DFT results

LaVxSc1−xO3 (x = 0.75) (P2_1/c, No. 14), randomly substituted solid solution by r2SCAN+U => mean abs. μ_spin in V spheres 1.49 Bohr magnetons